Simulation summary

rev-vdW-DF2 gives the band of the bend of OH bonded to Ga and In (one mode per cell) at the reacting site before the step O-H* + ZnEt2 → O-ZnEt* + C2H6 on amorphous InGaZnO$_{4}$ slab bearing 6.9 OH per square nanometer of surface (1.2 nm² cell) (remark: such values missed their lab check in r2SCAN+rVV10; one small patch, and a learned potential made the glass) a harmonic wavenumber of 799 cm^-1.